DFT results

Calculations on a nearest-neighbor Li_i–O_i pair in diamond cubic Si (charge +1, Cs symmetry, local vibrational mode: the 2nd highest of 4) with RPBE at r2SCAN's lattice yield a harmonic wavenumber for a supercell of 64 lattice sites with single-k-point sampling of 580 cm⁻¹.